We ran MS-PBEl on Hf3ZrIr4Sn4 (Pm) (remark: doubtful: it includes the strain energy of another functional's geometry) and found that its HfIrSn–ZrIrSn mixing energy (Pnma endmembers as reference) is 0.666 meV atom⁻¹.